EV93 run on CaPtZn₃, thin film exposing the (110) face, about 10 Å thick ({112} on the underlying tetragonal axes) finished: mean density of states in a window of roughly ±0.2 eV centred on E_F = 0.391 states/eV per atom
HSE03 run on (110)-oriented MgY₂S₃ surface (No. 139), 10.7 Å film finished: mean density of states in a window of roughly ±0.2 eV centred on E_F = 0.316 states/eV per atom
BEEF-vdW run on Ta₂W₃S₈Se₂ (No. 8), two-dimensional (2D) nanosheet, 2 layers finished: mean density of states in a window of roughly ±0.2 eV centred on E_F = 0.259 states/eV per atom
r2SCAN+SOC run on Ti2Nb2C3 (C2/m), (001) surface, 5.3 Å film finished: mean density of states in a window of roughly ±0.2 eV centred on E_F = 0.743 states/eV per atom
optB88-vdW run on (100)-oriented Pd₇Au₃ surface (No. 12), 14.0 Å film finished: mean density of states in a window of roughly ±0.2 eV centred on E_F = 1.286 states/eV per atom
DFT-r2SCAN run on ScInTe₂, thin film exposing the (101̄0) face, about 11 Å thick (on the ordered crystal's own axes) finished: mean density of states in a window of roughly ±0.2 eV centred on E_F = 0.296 states/eV per atom
vdW-DF3-opt2 run on TiNbGe (No. 129) finished: mean density of states in a window of roughly ±0.2 eV centred on E_F = 0.647 states/eV per atom
DFT-r2SCAN run on RhCo₃ (No. 194) finished: mean density of states in a window of roughly ±0.2 eV centred on E_F = 0.754 states/eV per atom, spin polarization around the Fermi energy = -61.04 %, VRH shear modulus G = 87.61 GPa, E_VRH = 233.3 GPa, C11 = 343.1 GPa, C12 = 195.7 GPa
DFT-PBEsol run on (101)-oriented Ti₂Co₂Cu surface (No. 127), 10.5 Å film finished: mean density of states in a window of roughly ±0.2 eV centred on E_F = 0.762 states/eV per atom
HISS run on (100)-oriented Co₃Pd surface (No. 139), 7.2 Å film (remark: doubtful: the run may have ended in a false, metastable or unconverged electronic or spin state) finished: mean density of states in a window of roughly ±0.2 eV centred on E_F = 0.199 states/eV per atom, spin polarization around the Fermi energy = -14.03 %, highest spin moment of any atom = 2.363 μ_B
HSE12s run on (010)-oriented VMo₃ surface (No. 71), 4.4 Å film finished: mean density of states in a window of roughly ±0.2 eV centred on E_F = 1.057 states/eV per atom
DFT-PBEsol run on (100)-oriented Y₂PdGe₂ surface (No. 127), 10.1 Å film finished: mean density of states in a window of roughly ±0.2 eV centred on E_F = 0.590 states/eV per atom
r2SCAN+SOC run on (100)-oriented Cu₂SiTe₃ surface (No. 44), 8.4 Å film finished: mean density of states in a window of roughly ±0.2 eV centred on E_F = 0.162 states/eV per atom
DFT-r2SCAN run on (110)-oriented La₈AgCu₂ surface (No. 12), 14.9 Å film finished: mean density of states in a window of roughly ±0.2 eV centred on E_F = 1.105 states/eV per atom
optPBE-vdW run on SnZn₂Sb₂ (No. 108) (remark: doubtful) finished: mean density of states in a window of roughly ±0.2 eV centred on E_F = 0.241 states/eV per atom
DFT-PBEsol run on (110)-oriented SrRhZn surface (No. 62), 7.7 Å film finished: mean density of states in a window of roughly ±0.2 eV centred on E_F = 0.521 states/eV per atom
DFT-PBEsol run on (110)-oriented RuCo₂Al surface (No. 225), 8.2 Å film finished: mean density of states in a window of roughly ±0.2 eV centred on E_F = 0.834 states/eV per atom, spin polarization around the Fermi energy = -12.90 %, highest spin moment of any atom = 1.458 μ_B
BLYP run on CoNi₂, thin film exposing the (0001) face, about 12 Å thick ({111} on the underlying cubic axes), with Pt for the outermost Ni finished: mean density of states in a window of roughly ±0.2 eV centred on E_F = 1.194 states/eV per atom, spin polarization around the Fermi energy = -69.66 %, highest spin moment of any atom = 1.772 μ_B
MS-PBEl run on (101̄0)-oriented Mg₂LaAu₄Zn surface (No. 166), 6.5 Å film finished: mean density of states in a window of roughly ±0.2 eV centred on E_F = 0.393 states/eV per atom
optPBE-vdW run on (311)-oriented fluorite-type nickel disilicide surface, 14.6 Å film finished: mean density of states in a window of roughly ±0.2 eV centred on E_F = 0.209 states/eV per atom
rev-vdW-DF2 run on (111)-oriented L12 Mn₃Sb surface, 6.5 Å film finished: mean density of states in a window of roughly ±0.2 eV centred on E_F = 1.409 states/eV per atom, spin polarization around the Fermi energy = -31.08 %, highest spin moment of any atom = 3.057 μ_B
DFT-r2SCAN run on Ca₆GaAl, thin film exposing the (100) face, about 13 Å thick ({110} on the underlying tetragonal axes) finished: mean density of states in a window of roughly ±0.2 eV centred on E_F = 0.749 states/eV per atom
DFT-PBEsol run on (101̄0)-oriented Au₃Cu₂Zn₃ surface (No. 189), 6.0 Å film (remark: doubtful) finished: mean density of states in a window of roughly ±0.2 eV centred on E_F = 0.392 states/eV per atom
HSEsol run on (110)-oriented Sc₄RhGa₃ surface (No. 123), 11.6 Å film (remark: doubtful) finished: mean density of states in a window of roughly ±0.2 eV centred on E_F = 0.473 states/eV per atom